DFT results

InGaS$_{2}$(100) (Pnma) was studied in r2SCAN+rVV10, where its E$_{surf}$ equals 0.54 J/m2.
Ac$_{2}$BiO$_{2}$(311) (Cmce) was studied in DFT-r2SCAN (remark: perhaps lowered by a distortion), where its E$_{surf}$ equals 0.74 J/m2.
Within DFT-r2SCAN, ZrNb$_{7}$(310) (P4/mmm) is found to have an E$_{surf}$ of 2.22 J/m2.
Within DFT-r2SCAN, LiGa$_{2}$Al(212) (P4/mmm) is found to have an E$_{surf}$ of 0.75 J/m2.
Within DFT-r2SCAN, Ca$_{2}$Cu$_{9}$Au(100) (Pmmm) is found to have an E$_{surf}$ of 1.34 J/m2.
Within DFT-r2SCAN, Tc$_{3}$Ge(10-10) (P6$_{3}$/mmc) is found to have an E$_{surf}$ of 1.50 J/m2.
Within DFT-r2SCAN, the (103) surface of Co2Pt3 (I4/mmm) is found to have an E$_{surf}$ of 1.98 J/m2.
Within r2SCAN+rVV10, W$_{2}$Si$_{3}$As$_{3}$TeS$_{3}$(0001) (P-6) is found to have an E$_{surf}$ of 0.14 J/m2.